First-principles data

We ran DFT (PBEsol) on the (110) surface plane of Fe₃Al₅ (P4/mmm) (4.1 Å thick) and found that its specific surface energy is 1.92 J/m^2.